First-principles data

CuAu₃ (No. 25) by PBEsol -> enthalpy of formation 0.02 eV per atom; vs experiment: CuAu3 (phase not stated): formation enthalpy -16.1 kJ/mol (298 K)
ScMgNS (No. 123) by PBEsol -> enthalpy of formation -1.40 eV per atom
AlInCu₂Pt₂Ti₂ (No. 115) by BEEF-vdW -> enthalpy of formation -0.56 eV per atom
BaAsSi (No. 187) by PBEsol -> enthalpy of formation -0.56 eV per atom
SnHgCu₂S₄ (No. 121) by vdW-DF3-opt1 -> enthalpy of formation -0.39 eV per atom
InGa3TeSe2S (Cm) by r2SCAN+D3(BJ) -> enthalpy of formation -0.61 eV per atom
Ru₃Ti₂ (No. 139) by PBEsol -> enthalpy of formation -0.43 eV per atom
AgPd₂B (No. 160) by PET-OMat-S (machine-learned potential) -> enthalpy of formation -0.14 eV per atom
MgHg2Zn3S6 (P3m1) by MACE-MPA-0+D3(BJ) (machine-learned potential) -> enthalpy of formation -0.72 eV per atom
GaAlCo₈La₂ (No. 71) by r2SCAN -> enthalpy of formation -0.14 eV per atom
GaIn₂Sb₃ (No. 156) by r2SCAN+SOC -> enthalpy of formation -0.22 eV per atom
VTaMg₄As₆ (No. 8) by r2SCAN -> enthalpy of formation -0.39 eV per atom
AlPt₄Ti (No. 65) by optB86b-vdW (remark: doubtful: it includes the strain energy of another functional's geometry) -> enthalpy of formation -0.81 eV per atom
InAuSe₂ (No. 166) by LDA -> enthalpy of formation -0.14 eV per atom
HgAg₂SiS₄ (No. 121) by HSE06 -> enthalpy of formation -0.44 eV per atom
B11 TiAu (P4/nmm) by r2SCAN -> enthalpy of formation -0.48 eV per atom
Mg3RhCu2 (P4/mmm) by PBEsol -> enthalpy of formation -0.19 eV per atom
ZnLaSi (No. 109) by N12 -> enthalpy of formation -0.70 eV per atom
AlWMoTi₃ (No. 139) by vdW-DF-C09 (remark: doubtful: it includes the strain energy of another functional's geometry) -> enthalpy of formation -0.20 eV per atom
PdPt₂NiV₂ (No. 25) by r2SCAN -> enthalpy of formation -0.45 eV per atom
Sb₂Sc₂SeS₃Te₂ (No. 8) by HSE06+D3(BJ) -> enthalpy of formation -1.11 eV per atom
Hg2SnPbP4 (I-4) by LDA -> enthalpy of formation 0.10 eV per atom
GaCu₂Rh (No. 123) by r2SCAN-L -> enthalpy of formation -0.30 eV per atom
TaNbNi2 (P4/mmm) by r2SCAN -> enthalpy of formation -0.13 eV per atom